Computed values

Calculations on Li$_3$AgCl$_4$ in R3m, no. 160 with WC yield an effective mass of electrons of 0.61 mₑ.
Calculations on ordered Hf$_{0.25}$Ti$_{0.75}$Se$_2$ in C2/m, no. 12 (+1.5% biaxial strain in the (001) plane, other dimensions held) with r2SCAN meta-GGA (remark: doubtful: the average over energy may be far from the value at the Fermi level itself, and can even change the other way) yield a N(E) within ~0.4 eV of E$_F$ of 0.199 states/eV per atom.